| compound | symmetry | method | remark | undoped electrical conductivity over relaxation time along the third principal axis at 300 K [×10¹⁸ per Ω m s] | undoped electrical conductivity over relaxation time along the third principal axis at 600 K [×10¹⁸ per Ω m s] | undoped electrical conductivity over relaxation time along the third principal axis at 900 K [×10¹⁸ per Ω m s] |
|---|---|---|---|---|---|---|
| FeRuP4 | P2/m, monoclinic | r2SCAN+SOC | The undoped crystal's own electrons and holes change the coefficient by 10 μV/K or more up to 10¹⁹ per cm³ at 600 K and up to 10²⁰ at 900 K, and the second set's often at heavier doping and lower temperature too. Those values hang on the gap, and on giving electrons and holes the same relaxation time. r2SCAN usually makes a gap too narrow. HSE06 gives these bands a gap of 1.11 eV | 0.00023 | 0.080 | 0.72 |